First-principles data

| compound | space group | system | measured | method | result |
|---|---|---|---|---|---|
| Li₂Ca₁₁Mg₂₁Ga₂O₃₆ | P3m1 | - | - | PBE0 | mass density 3.65 g cm⁻³; energy above the lowest-energy combination of other phases 105 meV/atom |
| NaBa₂IO₆ | Fm3̄m | - | - | r²SCAN+rVV10 | mass density 6.06 g cm⁻³; energy above the lowest-energy combination of other phases -89 meV/atom; cohesive energy 4.50 eV per atom |
| Sr3Ti14N21 | P3 | - | - | r2SCAN meta-GGA | mass density 4.33 g cm⁻³; energy above the lowest-energy combination of other phases 49 meV/atom; cohesive energy 6.13 eV per atom; electronic density of states at the Fermi level N(EF) 0.24 per eV per atom |
| Zn₁₉Hf₂₀N₄₀ | Cm | - | - | r2SCAN meta-GGA | mass density 9.18 g cm⁻³; energy above the lowest-energy combination of other phases 78 meV/atom; cohesive energy 5.50 eV per atom |
| Lu₂Cu₃AlS₆ | P31m | - | - | r2SCAN meta-GGA | mass density 5.48 g cm⁻³; energy above the lowest-energy combination of other phases 73 meV/atom; cohesive energy 4.75 eV per atom |
| OsIr2 | P4/mmm | - | - | r²SCAN+rVV10 | mass density 22.70 g cm⁻³; energy above the lowest-energy combination of other phases 39 meV/atom; cohesive energy 7.89 eV per atom; electronic density of states at the Fermi level N(EF) 0.80 per eV per atom |
| Cu₂In₂Se₃S | C2 | - | - | r2SCAN meta-GGA | mass density 5.49 g cm⁻³; energy above the lowest-energy combination of other phases 2 meV/atom; cohesive energy 3.47 eV per atom |
| Hf₂Al | P6₃/mmc | - | Hf2Al (I4/mcm): density = 10.283 g/cm³ (X-ray) | r2SCAN meta-GGA | mass density 10.77 g cm⁻³; energy above the lowest-energy combination of other phases 37 meV/atom; cohesive energy 5.75 eV per atom; electronic density of states at the Fermi level N(EF) 0.77 per eV per atom |
| BaLaCuS₃ | Pnma | nonmagnetic calculation | - | r2SCAN meta-GGA | mass density 5.07 g cm⁻³; cohesive energy 5.12 eV per atom |
| KHf2Se4 | Pnma | - | - | r²SCAN+rVV10 | mass density 6.97 g cm⁻³; energy above the lowest-energy combination of other phases 51 meV/atom; cohesive energy 5.12 eV per atom; electronic density of states at the Fermi level N(EF) 0.45 per eV per atom |
| Al₃AsP₂ | Cc | - | - | r²SCAN+rVV10 | mass density 2.86 g cm⁻³; energy above the lowest-energy combination of other phases 3 meV/atom; cohesive energy 4.26 eV per atom |
| Cd4Te3S | Pmm2 | - | - | r²SCAN+rVV10 | mass density 5.62 g cm⁻³; energy above the lowest-energy combination of other phases 21 meV/atom; cohesive energy 2.55 eV per atom |